Simulation summary

Formula  Space group  Functional  Formation enthalpy [eV/atom]
Hg$_4$P  No. 166  PBEsol  0.28